Q: What does r2SCAN+rVV10 give for a short-circuited Ir(001)/PbTiO3(001)/Ir(001) capacitor with a tetragonal P4mm film (17 cation planes thick, ending in PbO, fcc Ir strained to fit the film, abrupt single-domain model, planes counted from the interface that the polarization points away from) (remark: not checked against measurements)?
A: The mean net Bader charge on the cations of cation layer 7 is 1.42 e, the mean net Bader charge on the cations of cation layer 8 is 2.28 e, the mean net Bader charge on the cations of cation layer 9 is 1.42 e, the mean net Bader charge on the cations of cation layer 10 is 2.28 e, the mean net Bader charge on the cations of cation layer 11 is 1.42 e and the mean net Bader charge on the cations of cation layer 12 is 2.28 e.

Q: What does DFT-r2SCAN give for an In atom (bonded to 4 O; to 5 O without the defect; 3.09 Å from the defect) at an O vacancy holding one H (charge -1; as H on metal; the missing O was bonded to 1 In, 1 Ga and 2 Zn; nearest metals Ga at 1.7 Å, Zn at 2.0 Å, Zn at 2.4 Å, In at 3.1 Å and Ga at 3.2 Å) in amorphous InGaZnO4 (remark: not checked against measurements; a learned potential made the glass; it may ionize in a larger cell; metals trap two of the electrons, and in HSE06 such forms are almost never as stable as charge +1; without the cell's charged background, about 0.2 eV higher per unit of positive charge; with the core hole its sign may differ)?
A: The In 1s XPS binding energy shift (initial-state approximation) referenced to the mean of all In sites in the defect-free film is -0.03 eV and the initial-state In 1s core-level binding energy shift relative to the same atom in the defect-free structure is 0.30 eV.

Q: What does B2GP-PLYP-D3(BJ)//ωB97X-D3(BJ) give for the gas-phase dissociation GaMe2(NiPr2) → GaMe(NiPr2) + CH3 (remark: not checked against measurements)?
A: The BDE at 0 K is 3.22 eV.

Q: What does LDA on r2SCAN+rVV10 geometries give for a free-standing (001) slab of polar orthorhombic (Pca21) ZrO2 with 6 cation layers (polar axis c, 1×2 cell, with 2 × (OH⁻ added on the positive face and H⁺ added on the negative face), doped with 1 Ti for Zr per 53 Å² cell, dopants in the outermost cation layer at the polarization's negative face) (remark: not checked against measurements; sensitive to the arrangement of H)?
A: The ΔE_vac(doped) − ΔE_vac(undoped) with ΔE_vac taken as positive minus negative polar face is -0.02 eV.

Q: What does LAK on r2SCAN geometries give for a Zn atom (neighbours O at 1.93, 1.96 and 2.01 Å; nearest metal Zn at 2.81 Å; 1.47 Å from the defect) with the most spin in its sphere at an O vacancy (charge +1; the missing O was bonded to 1 In and 3 Zn; nearest metals Zn at 1.5 Å, Zn at 2.1 Å, In at 2.5 Å, Zn at 3.5 Å and Ga at 3.6 Å) in non-crystalline In–Ga–Zn oxide with [In]:[Ga]:[Zn] = 2:1:2 (remark: a learned potential made the glass; it may ionize in a larger cell; this form is never the stable one in HSE06)?
A: The s-projected atomic spin population (PAW sphere) is 0.091 electrons, the p-projected spin density integrated over the atomic PAW sphere is 0.074 electrons and the atomic d spin population ρ_d within the PAW radius is -0.014 electrons.

Q: What does r2SCAN+rVV10 give for tetragonal (P42/nmc) ZrO2 with Gd on 6.25% of the cation sites and compensating vacancies on 1.56% of the O sites (clamped to the polar phase's (111) plane at -1% biaxial strain, in its own lowest orientation, one quasi-random Zr30Gd2O63 cell)?
A: The volume/cation is 33.67 Å³ and the average in-plane stress (positive = tensile, negative = compressive) is -1.5 GPa.

Task: estimate the ωB97X-D3(BJ) result for gaseous [TaCl5]2 (name: tantalum pentachloride dimer).
Answer: energy of zero-point vibrations 0.403 eV

Q: What does RPBE give for the Rh vacancy on Rh-terminated Pnma Rh2Si(100) (ideal cut, lowest-energy termination) (remark: the same calculation in r2SCAN missed its lab check on pure metals' adatoms; a lower path may exist; a lower form of the defect may exist)?
A: The migration barrier perpendicular to [010] is 2.03 eV and the Q_⊥ (E_f + E_m) for diffusion perpendicular to [010], stoichiometric crystal at 300 °C is 2.34 eV.

Q: What does HSE06 on r2SCAN geometries give for the screw-oriented perfect dislocation in cubic GaP (gallium(III) phosphide) (space group No. 216) (Burgers vector 1/2⟨110⟩, line along ⟨110⟩, core structure: glide set, reconstructed with a double period, dipole array with cores 19 Å apart) (remark: not checked against measurements)?
A: The dislocation line energy (core + elastic) is 0.896 eV/Å.

Task: estimate the optB88-vdW//rev-vdW-DF2 result for a (110)-oriented surface of orthorhombic TiSi (titanium monosilicide) (space group No. 62) (outer planes as cut: Si/Si/Ti/Ti at depths of 0.0/0.3/0.7/1.2 Å, axes: 6.5 × 3.6 × 5.0 Å) (remark: not checked against measurements).
Answer: γ_surf (at mid-range chemical potentials) 1.96 J/m2

Q: What does r2SCAN+rVV10 give for a neutral Ge atom on Si's site in chlorine-covered silicon (001) 2×1 surface (2.36 nm² cell) (remark: this method missed its lab check)?
A: The layer-9-to-top-layer segregation energy, negative values favour segregation is 0.32 eV, the E_seg(9→2), negative = favourable is -0.03 eV, the E_seg(9→3), inter-row site, negative = favourable is -0.02 eV, the segregation energy from the ninth to the third atomic layer (under a dimer row), negative if favourable is 0.02 eV, the segregation energy to the 4th atomic layer from the 9th, between the dimer rows (negative = energetically favored) is -0.03 eV and the segregation energy to the 4th atomic layer from the 9th, under a dimer row (negative = energetically favored) is 0.03 eV.

Task: estimate the DFT-PBEsol result for diffusion of the Co vacancy along the coincidence interface of Si-terminated CoSi2(111) with bcc Ta(110) (matched at 5:8 surface cells, rotated by 24.7°, Ta strained by 0.5% and -1.5%) (remark: the same calculation in r2SCAN missed its lab check; an idealized interface).
Answer: activation energy for migration along [-101] 2.72 eV, activation energy for migration along [1-21] 2.72 eV, excess migration barrier over bulk for the easiest direction 0.16 eV and migration barrier in the easiest direction minus the bulk's, plus the segregation energy -0.94 eV

Q: What does transition-state theory on HSE06-D3(BJ)//r2SCAN+rVV10 give for the reaction O-H* + WF6 → O-WF5* + HF on OH-terminated amorphous HfO2 (6.7 OH nm⁻²) (1.19 nm² cell, gas at 10 Pa) (remark: not checked against measurements; one patch of a glass that a learned potential made)?
A: The −k_B d ln k_des/d(1/T) of the gaseous product at 250 °C is 0.60 eV and the log10(k_des/s⁻¹) of the gaseous product at 250 °C is 10.3.

Q: What does DFT-r2SCAN give for antipolar orthorhombic (Pbca) HfO2 with Mn on 6.25% of the cation sites and compensating vacancies on 3.12% of the O sites (stress-free, one quasi-random Hf30Mn2O62 cell) (remark: not checked against measurements)?
A: The energy relative to the polar orthorhombic Pca2_1 phase is -14.4 meV per formula unit.

Task: estimate the scalar-relativistic r2SCAN result for an isolated neutral Fe–As atom pair (lowest electronic state found, classical scattering by the repulsive part of the potential, As striking Fe at rest, by laboratory energy) (remark: not checked against measurements).
Answer: nuclear stopping cross section per target atom at a projectile energy of 234 eV 417 eV Å², nuclear stopping cross section per target atom at a projectile energy of 702 eV 786 eV Å², nuclear stopping cross section per target atom at a projectile energy of 2342 eV 1380 eV Å² and nuclear stopping cross section per target atom at a projectile energy of 7025 eV 2090 eV Å²

Q: What does optB86b-vdW on r2SCAN geometries give for Ti incorporated on the Mo sublattice in orthorhombic MoN (molybdenum mononitride) (space group No. 62) (rich limits set by the pure elements or spontaneous vacancies, ignoring other compounds) (remark: not checked against measurements; the perfect host can distort, which makes this less sure)?
A: The defect formation energy of dissolved Ti, Mo-rich chemical potentials, bulk Ti reference is -2.42 eV and the defect formation energy of dissolved Ti, N-rich chemical potentials, bulk Ti reference is -3.49 eV.